Simulation summary

optB86b-vdW run on Rb2Pt2Ge in R-3m finished: total magnetic moment per atom = 0.00 μ_B/atom
r2SCAN meta-GGA run on ζ-Nb₄C₃ finished: crystallographic density D_x = 7.74 g/cc, crystal binding energy relative to isolated atoms = 7.59 eV per atom, DOS(E_F) = 0.257 per eV per atom